Computed values

Crystal; Space group; Theory; Remark; Result
trigonal Mo2RuCo; P3m1; LDA; -; net moment 0.18 μB/atom
rhombohedral AgFeC2O6; R-3; PET-OMat-S (machine-learned potential); "not the ground state; without LO-TO splitting"; top optical phonon 1354 cm-1
cubic Sn2FeTaO6; Fm-3m; WC; not the ground state; largest spin moment on one atom 3.981 μB
rhombohedral Pb2SSe; R-3m; rSCAN; -; volume 27.8 Å³/atom